CaVMoO6 (space group Cc) by r2SCAN+U -> minimum vanadium–oxygen bond distance d_min 1.72 Å, minimum molybdenum–oxygen bond distance d_min 1.81 Å, minimum calcium–oxygen bond distance d_min 2.34 Å